1. Pd5Sn (space group C2/m): DFT-PBEsol Θ_D (elastic) 285.7 K
2. Hf1 Mg1 O6 Y2 (space group R-3, no. 148): DFT-r2SCAN Θ_D (elastic) 483.1 K
3. As2 Bi1 La3 (space group Immm, no. 71): DFT-HSE06 Θ_D (elastic) 250.0 K
4. Cl6 Ga1 Mg1 Tl1 (space group P312, no. 149): DFT-HSE06 Θ_D (elastic) 176.7 K
5. B4 N3 P1 (space group Cm, no. 8): PET-MAD-S 1.6 (machine-learned potential) Θ_D (elastic) 1468 K
6. Cr1 Ru5 (space group Cmmm, no. 65): DFT-r2SCAN Θ_D (elastic) 530.8 K
7. As1 Cd1 Ga1 S1 (space group R3m, no. 160): DFT-PBEsol Θ_D (elastic) 278.3 K
8. Ir1 Rh2 V3 (space group C2/m, no. 12): DFT-PBEsol Θ_D (elastic) 447.7 K
9. Mo1 Nb1 Rh1 Ta1 (space group F-43m, no. 216): DFT-PBEsol Θ_D (elastic) 362.3 K
10. Cu1 Ir2 Y2 (space group Immm, no. 71): DFT-HSE06 Θ_D (elastic) 239.7 K
11. Cd1 Hg1 S4 Zn2 (space group P-42m, no. 111): DFT-PBEsol Θ_D (elastic) 250.8 K
12. Ca1 F6 In1 V1 (space group P312, no. 149): HSEsol Θ_D (elastic) 221.8 K
13. GaGeSb2 (space group R-3m): DFT-PBEsol Θ_D (elastic) 226.5 K
14. Mo1 Ru1 Ta1 Ti1 (space group P4mm, no. 99): DFT-PBEsol Θ_D (elastic) 373.4 K
15. Ag2 La1 Mg1 (space group R-3m, no. 166): DFT-r2SCAN Θ_D (elastic) 208.3 K
16. Ba5CaGa2O2 (space group I4/mmm): SevenNet-l3i5 (machine-learned potential) Θ_D (elastic) 188.5 K
17. Al6 O12 Te1 (space group R-3, no. 148): DFT-HSE06 Θ_D (elastic) 821.1 K
18. Mo4 Ta1 W1 (space group Cmmm, no. 65): DFT-PBEsol Θ_D (elastic) 409.1 K
19. InAl2B2N5 (space group Imm2): DFT-PBEsol Θ_D (elastic) 834.1 K
20. Rb4AuCl3 (space group Cmmm): DFT-PBEsol Θ_D (elastic) 142.2 K
21. L12 Ni3Pd (space group Pm-3m): DFT-PBEsol Θ_D (elastic) 452.2 K
22. Be1 K1 Li1 Te2 (space group P3m1, no. 156): DFT-HSE06 Θ_D (elastic) 218.1 K
23. Al2 Ca1 S4 (space group Cccm, no. 66): PET-OMAD-S (machine-learned potential) Θ_D (elastic) 373.6 K
24. Pd1 Ta1 (space group P4/mmm, no. 123): BEEF-vdW Θ_D (elastic) 291.8 K